DFT results

Task: estimate the r²SCAN result for a complex of O in an interstitial position and a substitutional Zn atom (O_{i}–Zn_{Si}) in diamond cubic silicon (total magnetic moment 0 μB for q = 0 and 1 μB for q = -1, metastable configuration at q = 0) (remark: such values missed their lab check).
Answer: Franck–Condon energy E_FC in final charge state 0, from the ground-state geometry of initial charge state -1 0.22 eV, S (q = 0, from the q = -1 geometry) 17, effective phonon energy at charge 0, 0/-1 configuration coordinate 13 meV, Franck–Condon energy E_FC in final charge state -1, from the ground-state geometry of initial charge state 0 0.28 eV, S (q = -1, from the q = 0 geometry) 18 and effective phonon energy at charge -1, 0/-1 configuration coordinate 16 meV

Task: estimate the HISS result for Pd replacing Ti (Pd_{Ti}) in rutile titanium dioxide (overall spin moment 1 μB when the defect charge is -1, 2 μB when it is -2) (remark: depends on the cell's size; such values missed their lab check).
Answer: Franck–Condon energy E_FC in final charge state -1, from the ground-state geometry of initial charge state -2 1.32 eV, S (q = -1, from the q = -2 geometry) 22, effective phonon energy at charge -1, -1/-2 configuration coordinate 57 meV, Franck–Condon energy E_FC in final charge state -2, from the ground-state geometry of initial charge state -1 1.36 eV, S (q = -2, from the q = -1 geometry) 24 and effective phonon energy at charge -2, -1/-2 configuration coordinate 53 meV

Q: What does r²SCAN give for a complex of H in an interstitial position and W replacing Hf (H_{i}–W_{Hf}) in monoclinic hafnium oxide (P2_1/c, No. 14) (total magnetic moment 1 μB for q = +2 and 2 μB for q = +1, metastable configuration at q = +1) (remark: the spin is unsure; the pair isn't bound at some charges; such values missed their lab check)?
A: The Franck–Condon energy E_FC in final charge state +2, from the ground-state geometry of initial charge state +1 is 0.90 eV, the S (q = +2, from the q = +1 geometry) is 17, the effective phonon energy at charge +2, +2/+1 configuration coordinate is 44 meV, the Franck–Condon energy E_FC in final charge state +1, from the ground-state geometry of initial charge state +2 is 0.91 eV, the S (q = +1, from the q = +2 geometry) is 18 and the effective phonon energy at charge +1, +2/+1 configuration coordinate is 43 meV.

Q: What does HSE06 give for a complex of a vacancy on the O sublattice and C replacing Si (V_{O}–C_{Si}) in alpha-quartz silica (P3_221, No. 154) (total magnetic moment 1 μB for q = +1 and 0 μB for q = 0, metastable configuration at q = +1) (remark: one charge is never the lowest (negative U); such values missed their lab check)?
A: The Franck–Condon energy E_FC in final charge state +1, from the ground-state geometry of initial charge state 0 is 3.27 eV and the Franck–Condon energy E_FC in final charge state 0, from the ground-state geometry of initial charge state +1 is 3.11 eV.

Q: What does DD-r2SCAN give for Fe in an interstitial position (Fe_{i}) in alpha-alumina (overall spin moment 1 μB when the defect charge is -1, 2 μB when it is -2) (remark: one charge is never the lowest (negative U); the spin is unsure; a lower electronic state was found; from an extrapolated curve; such values missed their lab check)?
A: The Franck–Condon energy E_FC in final charge state -2, from the ground-state geometry of initial charge state -1 is 2.78 eV.

Q: What does DD-r2SCAN give for F on N's site next to interstitial H in wurtzite GaN (P63mc) (net spin 0 μB at charge +3 and 1 μB at charge +2) (remark: one charge is never the lowest (negative U); the pair isn't bound at some charges; such values missed their lab check)?
A: The Franck–Condon energy E_FC in final charge state +3, from the ground-state geometry of initial charge state +2 is 1.30 eV.